{"formula": "Y₅Ni₂Te", "sg": "I4/mcm", "xc": "r2SCAN", "mean net atomic charge of Y from Bader analysis [e]": 1.31, "mean net atomic charge of Ni from Bader analysis [e]": -2.26, "mean net atomic charge of Te from Bader analysis [e]": -1.83}
{"formula": "Ca₈Mg₂Al", "sg": "Imm2", "xc": "r2SCAN", "Ca 3d contribution to N(E_F) in states per eV per Ca atom": 0.72, "Al 3p contribution to N(E_F) in states per eV per Al atom": 0.76}
{"formula": "Ag₃BiF₆", "sg": "P2₁/c", "xc": "r2SCAN", "m_e*[010] [m₀]": 1.7, "effective electron mass at 3° to the c direction [m₀]": 1.9, "effective electron mass at 3° to the a* axis [m₀]": 4.3}
{"formula": "BaTaF₇", "sg": "P2₁/m", "xc": "r2SCAN", "energy separation between the two highest valence bands [eV]": 0.00}